## ferroelectric orthorhombic hafnium(IV) oxide, Y atom occupying a Hf lattice site, charge 0, spin 1/2, about C1 symmetry, nucleus: Y with 7 O at 2.15 to 2.43 Å, part of the defect, 4.67 Å from the atom with the most spin
r2SCAN on HSE06 geometries results
remark: a lower, rearranged state exists; the defect's images may have set the spin's place; the electron may be partly the host's own; the isotropic part lacks core polarization
⁸⁹Y isotropic hyperfine coupling constant: -2.27 MHz
axial component b of the ⁸⁹Y hyperfine tensor (where A∥ = a + 2b): -1.77 MHz